Computed values

We ran rev-vdW-DF2 on AlSBr (space group P3m1, #156) and found that its total energy with respect to the P21/m structure is 4.89 meV/atom.